First-principles data

Pb₃ZnSSe₃ (Cm, monoclinic), on the lattice of Pb3CdSSe3
functional: HSE06 hybrid DFT
elastic Debye temperature θD: 157.6 K

Sc₄BiSe₃ (P2/c, monoclinic)
functional: HSEsol
remark: doubtful: it includes the strain energy of another functional's geometry
energy per atom referenced to the I4/mmm atomic arrangement: -27.74 meV atom⁻¹

W2AlInO8 (Cm)
functional: LAK
median ħω of optical transitions: 6.225 eV

AuAg₄ (Immm, orthorhombic)
functional: optB86b-vdW
remark: doubtful: it includes the strain energy of another functional's geometry
formation energy per atom: -0.03 eV/atom

Mn2CrSe4 (P-42m), on the lattice of Cu2CrSe4
functional: rev-vdW-DF2
remark: doubtful
electronic DOS in a window of about ±0.2 eV centered on the Fermi energy: 0.770 states/eV per atom
degree of spin polarisation around EF: 11.89 %
largest on-site spin moment: 2.392 μB

NpAl₂ (Fd-3m, cubic)
functional: MACE-MPA-0 (machine-learned potential)
volume per atom: 19.2 A^3/atom

PtPd₄Ag₃Au (Imm2, orthorhombic)
functional: DFT (PBEsol)
electronic DOS in a window of about ±0.2 eV centered on the Fermi energy: 0.563 states/eV per atom

Na₂SnS₂Te (Imm2, orthorhombic)
functional: PBEsol0
calculated Eg: 3.05 eV